formula & symmetry & case & lab value & functional & remark & result \\
\hline
MoRh6Sn & P4/mmm & - & - & DFT (r2SCAN) & - & volume 14.5 Å³/atom \\
NiSn2 & I4/mcm & - & - & DFT (r2SCAN) & - & volume 18.8 Å³/atom \\
Mg2ZnO3 & P3m1, No. 156 & - & - & DFT (r2SCAN) & - & theoretical band gap 2.54 eV \\
Nb2RuNiSn2 & I-42d & - & - & DFT (LDA) & - & theoretical band gap 0.23 eV \\
Sc6CuP2 & P-62m, No. 189 & - & - & optB88-vdW & doubtful & formation energy -0.77 eV/atom \\
TiCuAg & I4mm, No. 107 & - & - & PET-OMat-S (machine-learned potential) & - & elastic constant C44 67.00 GPa; Poisson's ratio (Hill average) 0.384 \\
LiLa2AuO2Te2 & P-4m2, No. 115 & - & - & HISS & - & bulk modulus 67 GPa \\
Au4BP & P4/mmm, No. 123 & - & - & DFT-PBEsol & without LO-TO splitting & highest zone-center phonon frequency 261 cm-1 \\
NiHgF6 & R-3, No. 148 & - & - & DFT-PBEsol & - & mean electron effective mass 3.02 m_e \\
Ta2Nb3WC6 & P3m1, No. 156 & - & - & hybrid DFT (HSE06) & doubtful: it includes the strain energy of another functional's geometry & formation energy -0.55 eV/atom \\
Mg2Ru3In & Cmmm & - & - & DFT-PBEsol & - & formation energy 0.23 eV/atom \\
K2YO6I & Fm-3m, No. 225 & biaxially strained by +3% in the (001) plane & - & DFT (r2SCAN) & without LO-TO splitting & highest zone-center phonon frequency 762 cm-1 \\
TiNi2Al3 & P4/mmm & - & - & DFT (r2SCAN) & - & lattice constant a 2.854 Å; lattice constant c 9.683 Å; density 5.182 g/cm³; mean distance to the nearest neighbour 2.533 Å; mean distance from Ni to its 8 nearest neighbours 2.477 Å \\
H2InBr5 & P1, No. 1 & - & - & HSE06+D3(BJ) & - & formation energy -0.74 eV/atom \\
Cd2ZnS2Te & P3m1, No. 156 & - & - & PET-OMAD-S (machine-learned potential) & - & elastic constant C44 16.61 GPa; Poisson's ratio (Hill average) 0.346; longitudinal speed of sound in a polycrystal 3.869 km/s; transverse speed of sound in a polycrystal 1.876 km/s; elastic Debye temperature 212.7 K \\
ordered Mg0.25Cd0.75S0.5Se0.5 & Fmm2, No. 42 & - & - & PET-OMat-S (machine-learned potential) & - & volume 27.2 Å³/atom \\
BaPbS2 & Pm, No. 6 & - & - & hybrid DFT (HSE06) & - & volume 30.7 Å³/atom \\
GeBi2Te4 & R-3m, No. 166 & - & band gap 0.18 eV & DD-PBE0+SOC & doubtful: the gap is so narrow that the bands may be crossed or inverted & theoretical smallest direct gap 0.085 eV \\
Sc2TiTe4 & Cmmm, No. 65 & with the lattice vectors of Sc2HfTe4 & - & PET-OMat-S (machine-learned potential) & without LO-TO splitting & highest zone-center phonon frequency 225 cm-1 \\
CdSnS2 & C2/m & +1.2% biaxial strain in the (001) plane & - & DFT (r2SCAN) & - & longest distance from Sn to its first shell of neighbours 2.920 Å; strain normal to the (001) plane -1.115 % \\
TaCr7 & I4/mmm & - & - & hybrid DFT (HSE06) & - & volume 12.0 Å³/atom \\
HfNb2RuN4 & P3m1 & - & - & DFT-PBEsol & - & volume 10.8 Å³/atom \\
wurtsalt ZnZrN2 & P3m1, No. 156 & (0001) plane strained biaxially by +3%, remaining dimensions unchanged & - & HSEsol & - & theoretical band gap 3.11 eV \\
Fe2PdAl3 & P-3m1, No. 164 & - & - & HISS & - & density of states within about 0.4 eV of the Fermi level 0.182 states/eV per atom \\